Computed values

r2SCAN + spin-orbit coupling gives holes in Nb2FePdSn2 (I-42d) (remark: The undoped crystal's own electrons and holes change the coefficient by 10 μV/K or more up to 10¹⁹ per cm³ at 600 K and up to 10²⁰ at 900 K, and the second set's often at heavier doping and lower temperature too. Those values, of which some even have their sign reversed, hang on the gap, and on giving electrons and holes the same relaxation time. HSE06 gives these bands a gap of 0.81 eV) a maximum PF/τ at 300 K of 19 ×10¹⁰ W/(m K² s), a maximum PF/τ at 600 K of 45 ×10¹⁰ W/(m K² s) and a maximum PF/τ at 900 K of 66 ×10¹⁰ W/(m K² s).